Simulation summary

1. monoclinic Sr3Ge2As4 (C2/c, no. 15): DFT-r2SCAN magnetic moment 0.00 μB per atom